Simulation summary

At the r²SCAN+rVV10 level, TiSe<sub>5</sub> (Cmcm) shows a density of 5.02 g/cc, an energy relative to competing phases of 5 meV/atom, a cohesive energy of 3.71 eV/atom and a density of states at the Fermi energy of 0.01 per eV per atom. According to r2SCAN, CaPtIn<sub>2</sub> (Cmcm) has a density of 8.51 g/cc, an energy relative to competing phases of -52 meV/atom, a cohesive energy of 3.96 eV/atom and a density of states at the Fermi energy of 0.40 per eV per atom. At the r2SCAN level, BiNiSe (P213) shows a density of 9.57 g/cc, an energy relative to competing phases of 14 meV/atom, a cohesive energy of 3.40 eV/atom and a density of states at the Fermi energy of 0.46 per eV per atom. According to r2SCAN, Ba<sub>2</sub>SnS<sub>3</sub>F<sub>2</sub> (Pnma) has a density of 4.56 g/cc, an energy relative to competing phases of -56 meV/atom and a cohesive energy of 4.70 eV/atom.